r²SCAN gives Pb2NiCoCa (P42/mmc, no. 131) a near-Fermi-level density of states (DOS, window half-width ≈ 0.2 eV) of 0.568 states/eV per atom, a spin polarization near EF of -9.44 % and a largest single-site spin moment (m_max) of 1.667 μ_B.
HSE06 gives Zr3Ca4O10 (I4/mmm, no. 139) a mean atomic volume of 14 Å^3/atom.
r2SCAN+D3(BJ) predicts that W3VSe8 (Pmm2, no. 25) has a mean atomic volume of 20 Å^3/atom.
GGA-PBEsol predicts that ZnAuAs (P-43m, no. 215) has a mean atomic volume of 19 Å^3/atom.